Calculated properties

Task: estimate the DFT (r2SCAN) result for N on Ge's site next to Sn on Ge's site in diamond-cubic Ge (Fd-3m) (net spin 1 μB at charge 0 and 0 μB at charge -1) (remark: one vibration describes it poorly; such values missed their lab check).
Answer: accepting-mode phonon energy ħΩ for charge state 0, along the 0/-1 configuration coordinate 23 meV, Huang–Rhys factor S for relaxation in charge state -1 from the geometry of charge state 0 1.5 and accepting-mode phonon energy ħΩ for charge state -1, along the 0/-1 configuration coordinate 15 meV

Q: What does DFT (r2SCAN) give for a Ga dangling bond (backed by three N) near the interface of SiO2 on the polar faces of Al0.25Ga0.75N (0.6 Å into the Al0.25Ga0.75N from interface 1, the metal face, (0001), of Al0.25Ga0.75N against SiO2, total charge 0, reaction: among the atoms of Ga• + H2O, a step that breaks Ga-O and O-H and forms Al-O, Ga-H, Ga-O and Ga-O) (remark: one path at one site in one model; may include a change elsewhere in the stack; the reactants have a lower arrangement; not checked against measurements)?
A: The relative energy of the initial state (zero: separated neutral dangling bond and H2O gas molecule) is -1.50 eV.

Q: What does CCSD(T)//ωB97X-D3(BJ) give for the gas-phase dissociative ionization e⁻ + SiH(NMe2) → SiH + NMe2⁺ (rearranged) + 2 e⁻ (remark: not checked against measurements)?
A: The E_th (thermochemical, 0 K) is 9.85 eV.

Q: What does LAK on r²SCAN geometries give for a Zn atom (bonded to 4 O at 1.92 to 1.98 Å) (the higher in coupling of 2 such) in non-crystalline Ga-Zn oxide of metal composition Ga:Zn = 1:2 (quenched, defect-free, sample ID 6) (remark: such values missed their lab check; a learned potential made the glass)?
A: The nuclear quadrupole coupling constant C_Q of ⁶⁷Zn is 18.5 MHz.

Task: estimate the hybrid DFT (HSE06) result for Fe on B's site in BN (F-43m) (net spin 0 μB at charge +1 and 1 μB at charge 0, in a metastable form at charge 0) (remark: a lower electronic state was found; such barriers missed their lab check, and real ones can be far lower).
Answer: classical barrier for hole capture at charge state 0 (configuration-coordinate diagram) 0.93 eV and Marcus barrier height for hole trapping at the defect with charge 0 0.82 eV

Task: estimate the hybrid DFT (HSE06) result for a vacant Ge site near the boundary between Al2O3 and a Ge(001) substrate (at a depth of 3.3 Å in the Ge from interface 1, between its upper (001) surface and Al2O3, site bound to 4 Ge) (remark: one site in one model).
Answer: net spin magnetic moment in charge state -3 1 μB, shortest Ge-Ge distance across the vacancy in charge state -3 3.22 Å and Hirshfeld spin moment of the Ge atom carrying the most spin, charge state -3 0.17 μB

Task: estimate the result of a mean-field microkinetic model on optB88-vdW//rev-vdW-DF2 (worse than guessing on published processes) for thermal ALD of Ti5Si3 on Si/Ti-terminated Ti5Si3(0001) from TiF4, then SiH3N(CH3)2 (doses: 10 Pa for 2 s then 100 Pa for 10 s, with 5 s purges) (remark: this model missed its lab check; some by-products' volatility is assumed; no growth of Ti5Si3; that may be false, as this functional puts deposition too far uphill).
Answer: net growth per cycle (GPC) of Si at 200 °C 0.057 atoms/nm² and net growth per cycle (GPC) of Ti at 200 °C 0.00 atoms/nm²

Task: estimate the r²SCAN+rVV10//rev-vdW-DF2 result for the decomposition of surface-bound CCF2 to surface-bound CCF and fluorine adatom on Ir(100) (remark: the same calculation in rev-vdW-DF2 missed its lab check).
Answer: forward activation barrier from the adsorbed reactant 0.71 eV